Al2Sc6CN (Fm-3m), neutral vacant Al site, 40-atom cell, μi = μi(pure element) by PET-MAD-S 1.6 (machine-learned potential) => formation energy 2.9 eV
Ga7P2AsSb4 (R3m), neutral vacant P site (site 2 of 2), 42-atom cell, μi = μi(pure element) by BEEF-vdW (remark: doubtful: it includes the strain energy of another functional's geometry) => formation energy 1.5 eV
MgBaS2O8 (R-3), neutral vacant Ba site, 48-atom cell, μi = μi(pure element) by TM (remark: doubtful: it includes the strain energy of another functional's geometry) => formation energy 11.4 eV
RuMnCrSb (F-43m), neutral vacant Mn site, 32-atom cell, μi = μi(pure element) by HSE06 (remark: doubtful: it includes the strain energy of another functional's geometry) => formation energy 0.2 eV